[DFT (r2SCAN)] MgLi2S2 in Pna2_1, orthorhombic: magnetic moment per atom = 0.0 μB/atom
[r2SCAN+rVV10] Rb2CuRhCl6 in Fm-3m: formation enthalpy = -1.5 eV atom⁻¹
[r2SCAN+rVV10] AlTa3WTe4 in Ima2, no spin: formation enthalpy = -0.3 eV atom⁻¹
[hybrid DFT (HSE06)] LuKO2 in R-3m, rhombohedral: calculated energy band gap = 5.4 eV